tantalum disilicide (TaSi2) (P6222, #180), Ga diffusing by the vacancy mechanism, on the Si sublattice, in a pair with one Si vacancy by DFT-r2SCAN → Bader charge of Ga (at the transition state) -0.18 e, magnetic moment of Ga (at the transition state) 0 μB, relaxation volume (at the transition state) 2.4 Å³, shortest Ga-Si distance (at the transition state) 2.57 Å, shortest Ga-Ta distance (at the transition state) 2.64 Å
wurtzite gallium nitride (P63mc, #186), complex of a Fe-on-Ga substitution and a P-on-N substitution (Fe_Ga–P_N), defect charge -1, total spin 2, approximate point group Cs by r²SCAN on HSE06 geometries → net spin on all the Fe atoms 3.42 electrons, net spin on all the Ga atoms 0.11 electrons, net spin on all the N atoms 0.39 electrons, net spin on all the P atoms 0.08 electrons
transition state for conversion of WO(CH3O)2Cl2 and CH3OH into WO(CH3O)3Cl and HCl by homogeneous vapor-phase protonolysis, singlet PES by ωB97X-D3(BJ) → H-Cl distance (forming bond) 1.43 Å, H-Cl Mayer bond order (forming bond) 0.68
interstitial O near the a-HfO2/a-InGaZn4O7 interface, inside the amorphous HfO2 film, 2.4 Å off interface 1, +2 state bonded to 3 hafnium and 1 oxygen, -2 state bonded to 4 hafnium by DFT-HSE06 (remark: one site in one model; the defect moves or rebonds away from this site; this method missed its lab check) → isotropic O-17 hyperfine coupling of the atom with the most spin (charge state -1) -50.7 MHz
the reaction CCHCHCHCO* → CCHCHCHC* + O* on Rh(100) by optB88-vdW//rev-vdW-DF2 (remark: not checked against measurements) → reaction energy (each species adsorbed separately) -0.08 eV
Al(N(CH3)2)Cl(ads) → AlCl(ads) + N(CH3)2(ads) on D0₂₃ ZrAl3(110) (Al-terminated) by RPBE//rev-vdW-DF2 (remark: this method puts whole depositions too far uphill) → reaction energy (each species adsorbed separately) 0.06 eV
rutile titanium dioxide (P42/mnm, #136), Ru-on-Ti substitution (Ru_Ti), charge +3, spin 1/2, about Cs symmetry, nucleus: O with 3 Ti at 1.88 to 1.99 Å, 5.45 Å from the atom with the most spin, mean of 4 alike by r²SCAN on HSE06 geometries → quadrupole coupling eQVzz/h of ¹⁷O 1.39 MHz, net spin on the atom (in its Voronoi cell) 0.001 electrons
C (Fd-3m), Be on C's site next to O on C's site, charge -1, spin 1/2, about Cs symmetry, nucleus: C with 4 C at 1.49 to 1.55 Å, 1.49 Å from the atom with the most spin by DFT-HSE06 → isotropic ¹³C hyperfine coupling a -27.8 MHz, axial ¹³C hyperfine coupling b (A∥ = a + 2b) 1.01 MHz, net spin on the atom (in its Voronoi cell) -0.005 electrons, net s spin on the atom (in its PAW sphere) -0.004 electrons, net p spin on the atom (in its PAW sphere) -0.018 electrons